Calculated properties

- PtCoLa₂Ge₄ (No. 38), (0 1 0) face, 4.3 Å film: r²SCAN surface energy 1.21 J/m2
- Ba2SrPd4Sn3 (P-4m2), neutral Ba vacancy, 30-atom cell: r²SCAN density of states within about 0.4 eV of the Fermi level 0.527 states/eV per atom
- Ge₃Si (No. 148), As replacing Si, 1 in 16: BEEF-vdW (remark: doubtful: it includes the strain energy of another functional's geometry) substitution energy -0.05 eV
- ScHfGe4 (Amm2): r²SCAN density of states within about 0.2 eV of the Fermi level 0.276 states/eV per atom
- Ce2GdMn6Si6 (Fmmm): GGA-PBEsol density of states within about 0.4 eV of the Fermi level 1.283 states/eV per atom, spin polarisation near the Fermi level -4.91 %, largest spin moment on one atom 6.784 μB, energy of mixing from GdMn2Si2 and CeMn2Si2 in the I4/mmm structure -1.720 meV/atom
- Cd₄Mg₂Se₃S₂Te (No. 8): PET-OMAD-S (machine-learned potential) volume 27.3 Å³/atom
- GaPdBa (No. 198), (0 0 1) face, 10.2 Å film: LDA (remark: doubtful: it includes the strain energy of another functional's geometry) surface energy 0.93 J/m2
- Bi2Sb2SeTe5 (Imm2): r²SCAN+rVV10 (remark: doubtful: it includes the strain energy of another functional's geometry) formation energy -0.03 eV/atom
- Fe₂NbZrAs₂ (No. 31): MS0 density of states within about 0.4 eV of the Fermi level 0.624 states/eV per atom
- Pt₃B₂ (No. 167): BLYP (remark: doubtful: it includes the strain energy of another functional's geometry) formation energy -0.14 eV/atom
- AlCu₄Sc₅, (101) film, about 13 Å thick ({510} on the underlying cubic axes), with Pd for the outermost Cu: HSE calculated band gap 0.00 eV
- Cu₇Ni₃ (No. 12), (0 1 0) face, 3.5 Å film: r²SCAN+rVV10 calculated band gap 0.00 eV
- SnCs₂BrI₃ (No. 71), neutral Sn vacancy defect, 35-atom cell: HSE (remark: doubtful) net spin moment of the cell 0.000 μB
- orthorhombic NiYO₃, (1 0 0) face, 8.2 Å film: r²SCAN mean distance to the nearest neighbour 1.948 Å, distance between the film's outermost nuclei 7.307 Å, shortest distance between two atoms 1.830 Å
- Zr₄O (No. 148), C replacing O (site 1 of 2), 1 in 6: r²SCAN substitution energy 4.04 eV
- PdNiIn3 (P-3m1), (10-10) surface, 3.8 Å film: HSEsol (remark: doubtful: it includes the strain energy of another functional's geometry) surface energy 1.41 J/m2